Simulation summary

The Al_{Si} defect in 27R-SiC in R3m, No. 160 (Wyckoff site 3a, (x, y, z) = (0, 0, 0.44), atomic chemical potentials minimizing the defect formation energy) was studied in r2SCAN with HSE06 band edges (remark: further charges may be stable), where its defect formation energy at mid-gap equals 0.70 eV.
The Vac_{S} defect in Y₂OS₂ in P2₁/c, No. 14 (crystallographic site 4e, x/a = 0.42, y/b = 0.22, z/c = 0.47) was studied in r2SCAN with HSE06 band edges (remark: further charges may be stable), where its FWHM at room temperature of the luminescence from hole capture by a centre of charge +1 equals 0.45 eV.
Within r²SCAN, the FeN (110) surface in F-43m, No. 216 (top layer FeN, then FeN) is found to have an average surface stress (fxx + fyy)/2 (positive in tension) of 0.6 N/m.
the Ir₂Y₅O₁₂ (100) surface in C2/m, No. 12 (top layer 2 Y, then 2 O) was studied in r²SCAN, where its surface energy per unit area equals 1.58 J m⁻².